formula; space group; system; experimental value; theory; result
cubic CTi; -; +1% uniaxial strain along [110]; -; MEAM (force field); lowest q = 0 optical phonon frequency ν_opt (minus sign if imaginary) 687.5 1/cm
In5P4Sb; Imm2; -; -; SG4; theoretical band gap 0.0 eV
FeGe2; I4/mcm; -0.8% uniaxial strain along [001]; unstrained FeGe2 (I4/mcm): ordered moment = 1 μB (for Fe, 4.2 K, approximate); r2SCAN; "electronic DOS in a window of about ±0.2 eV centered on the Fermi energy 0.391 states/eV per atom; spin polarisation near the Fermi level -8.44 %; maximum spin magnetic moment on a single atom 1.984 μB; energy difference ΔE with respect to the unstrained lattice 0.690 meV per atom; tension-positive uniaxial stress -2.034 GPa"
LaNi2ScSn2; P-3m1; -; -; MACE-MPA-0 (machine-learned potential); lowest q = 0 optical phonon frequency ν_opt (minus sign if imaginary) 59.91 1/cm